First-principles data

Compound, System, Functional, Remark, C44 [GPa], C55 [GPa], C66 [GPa]
polar orthorhombic (Pca21) HfO2 with Sr on 6.25% of the cation sites and Mo on 6.25% of the cation sites, "stress-free, one quasi-random Hf28Sr2Mo2O64 cell, single domain, axis 1 the long one and 3 along the polarization as counted from fluorite", DFT (LDA), not checked against measurements, 86, 86, 124
polar orthorhombic (Pca21) Hf0.5Zr0.5O2 with K on 6.25% of the cation sites and compensating vacancies on 4.69% of the O sites, "stress-free, one quasi-random Hf15Zr15K2O61 cell, single domain, axis 1 the long one and 3 along the polarization as counted from fluorite", DFT-HSE06, not checked against measurements; a more distorted form of the stress-free polar phase is lower, 82, 73, 99
cation-codoped polar orthorhombic ZrO2 containing Sc (6.25% of cation sites) and W (3.12% of cation sites), "zero stress, single Zr29Sc2WO64 SQS, single domain, axis 1 ∥ long axis, axis 3 ∥ P (fluorite reference)", DFT (LDA), not checked against measurements, 85, 90, 127
"Sc/Cl co-substituted polar orthorhombic Hf0.5Zr0.5O2, Sc at 6.25% of the cation sublattice and Cl at 3.12% of the anion sublattice", "zero stress, single Hf15Zr15Sc2O62Cl2 SQS, single domain, axis 1 ∥ long axis, axis 3 ∥ P (fluorite reference)", DFT-r2SCAN, not checked against measurements, 84, 81, 118
polar orthorhombic (Pca21) HfO2 with La on 12.5% of the cation sites and compensating vacancies on 3.12% of the O sites, "(001) film at +2% biaxial strain, one quasi-random Hf28La4O62 cell, single domain, axis 1 the long one and 3 along the polarization as counted from fluorite", DFT-r2SCAN, not checked against measurements; the polar phase is strongly distorted, 69, 37, 56
"ZrO2 (polar orthorhombic, Pca2_1) co-doped with La on 6.25% and Sc on 6.25% of cation sites, with charge-compensating vacancies on 3.12% of the O sublattice", "zero stress, single Zr28La2Sc2O62 SQS, single domain, axis 1 ∥ long axis, axis 3 ∥ P (fluorite reference)", DFT-HSE06, not checked against measurements; a more distorted form of the stress-free polar phase is lower, 75, 58, 92
"Al/H co-substituted polar orthorhombic HfO2, Al at 6.25% of the cation sublattice and H at 3.12% of the anion sublattice", "zero stress, single Hf30Al2O62H2 SQS, single domain, axis 1 ∥ long axis, axis 3 ∥ P (fluorite reference)", DFT (LDA), not checked against measurements, 95, 87, 132
polar orthorhombic (Pca21) HfO2 with Sn on 6.25% of the cation sites, "(001) film at 0% biaxial strain, one quasi-random Hf30Sn2O64 cell, single domain, axis 1 the long one and 3 along the polarization as counted from fluorite", DFT-PBEsol, not checked against measurements, 91, 86, 130
"Y/H co-substituted polar orthorhombic HfO2, Y at 3.12% of the cation sublattice and H at 1.56% of the anion sublattice", "zero stress, single Hf31YO63H SQS, single domain, axis 1 ∥ long axis, axis 3 ∥ P (fluorite reference)", DFT-r2SCAN, not checked against measurements, 95, 90, 132
polar orthorhombic (Pca21) HfO2 with Al on 6.25% of the cation sites and W on 3.12% of the cation sites, "stress-free, one quasi-random Hf29Al2WO64 cell, single domain, axis 1 the long one and 3 along the polarization as counted from fluorite", DFT-HSE06, not checked against measurements, 87, 46, 103
"Pca2₁ ZrO2 with 12.5% Al on cation sites, compensated by vacancies on 3.12% of O sites", "ε_biax = +2%, (001) film, one Zr28Al4O62 SQS, monodomain, axes: 1 long, 3 along P (P = 0 in fluorite)", DFT-PBEsol, not checked against measurements; the polar phase is strongly distorted; a more distorted form of the stress-free polar phase is lower, 65, 18, 53